DFT results

the reactant complex of the gas-phase ligand exchange Sc(CH3)2Br + Al(CH3)3 → Sc(CH3)3 + Al(CH3)2Br, singlet by ωB97X-D3(BJ) → d(Sc–Br) for the bond broken by the reaction 2.46 Å, Mayer bond order of the Sc–Br bond broken in the reaction 1.03, d(Al–C) for the bond broken by the reaction 2.11 Å, Mayer bond order of the Al–C bond broken in the reaction 0.58, Sc-C bond distance (bond that forms during the reaction) 2.24 Å, Mayer bond order of the new Sc–C bond made by the reaction 0.62
association complex formed by Sc(C2H5)2Br and Zn(C2H5)2 in the gas phase before they exchange ligands to yield Sc(C2H5)3 and Zn(C2H5)Br, singlet state by ωB97X-D3(BJ) → d(Sc–Br) for the bond broken by the reaction 2.52 Å, Mayer bond order of the Sc–Br bond broken in the reaction 0.87, d(Zn–C) for the bond broken by the reaction 2.26 Å, Mayer bond order of the Zn–C bond broken in the reaction 0.39, Sc-C bond distance (bond that forms during the reaction) 2.23 Å, Mayer bond order of the new Sc–C bond made by the reaction 0.68
the transition state of the gas-phase ligand exchange ScBr3 + SiCl4 → ScBr2Cl + SiBrCl3, singlet path by ωB97X-D3(BJ) → breaking Sc–Br bond length 2.56 Å, Mayer bond order of the scissile scandium–bromine bond 0.63, breaking Si–Cl bond length 2.34 Å, Mayer bond order of the scissile silicon–chlorine bond 0.67, forming Sc–Cl bond length 2.44 Å, BO_Mayer(Sc–Cl) of the forming bond 0.60
association complex formed by ScBr3 and SiH(CH3)3 in the gas phase before they exchange ligands to yield ScHBr2 and SiBr(CH3)3, singlet state by ωB97X-D3(BJ) → d(Sc–Br) for the bond broken by the reaction 2.44 Å, Mayer bond order of the Sc–Br bond broken in the reaction 1.02, d(Si–H) for the bond broken by the reaction 1.53 Å, Mayer bond order of the Si–H bond broken in the reaction 0.63, Sc-H bond distance (bond that forms during the reaction) 1.98 Å, Mayer bond order of the new Sc–H bond made by the reaction 0.31